First-principles data

When unstrained CrCo2Al (Fm-3m) is measured, the saturation moment per atom is 0.388 μB. At the GGA-PBEsol level, CrCo2Al [Fm-3m] (-1% biaxial strain in the (001) plane) shows a net magnetization of 0.75 μB/atom. According to PBEsol+DMFT, PtRhCu<sub>2</sub> [No. 225] has a largest lasting magnetic moment of any d shell in the paramagnetic regime of 0.307 Bohr magnetons, a largest equal-time local magnetic moment of any d shell of 1.210 Bohr magnetons and a m*/m<sub>band</sub> of 1.182. According to r2SCAN+SOC, Pt<sub>6</sub>GaSb [No. 225] has a ΔH<sub>f</sub> of -0.27 eV/atom. At the LDA level, Zr<sub>2</sub>NbMoN<sub>4</sub> [No. 25] shows a DOS near E<sub>F</sub> (about ±0.2 eV) of 0.451 states/eV per atom. At the r²SCAN level, Nb2PtSi2 [Immm] shows an atomic volume of 15.3 Å³ per atom. At the TASK level, KRhSe2 [R3m] shows a hole eff. mass (directional harmonic avg.) of 1.330 m_0. According to PET-OMAD-S (machine-learned potential), Ba<sub>2</sub>P [No. 225] (remark: without LO-TO splitting) has an ω<sub>max</sub>(Γ) of 186 cm^-1. According to GGA-PBEsol, Pt<sub>5</sub>SiP [No. 123] has a lowest ω<sub>opt</sub>(Γ) (< 0 if imaginary) of -42.74 cm^-1.